Calculated properties

Mg_Si in 3C-SiC [#216] (3C polytype, charge -1, spin 1/2, about C3v symmetry, nucleus: C with 3 Si at 1.82 to 1.83 Å and 1 Mg at 2.06 Å, 3.44 Å from the atom with the most spin, mean of 3 alike) was studied in hybrid DFT (HSE06), where its ¹³C hyperfine A-tensor eigenvalue closest to zero equals 0.84 MHz, its ¹³C hyperfine principal value A_2 (intermediate in magnitude) equals 0.86 MHz, its principal ¹³C hyperfine coupling constant of largest magnitude equals 13.3 MHz and its core-polarization contribution to the ¹³C isotropic hyperfine coupling constant equals -4.39 MHz.

Within hybrid DFT (HSE06), the (N_C + S_C) complex in C [#227] (charge 0, spin 1/2, about Cs symmetry, nucleus: C with 3 C at 1.49 to 1.53 Å and 1 S at 1.77 Å, 1.77 Å from the atom with the most spin) (remark: this charge is never the stable one) is found to have a ¹³C hyperfine A-tensor eigenvalue closest to zero of 162 MHz, a ¹³C hyperfine principal value A_2 (intermediate in magnitude) of 162 MHz, a principal ¹³C hyperfine coupling constant of largest magnitude of 197 MHz and a core-polarization contribution to the ¹³C isotropic hyperfine coupling constant of -10.7 MHz.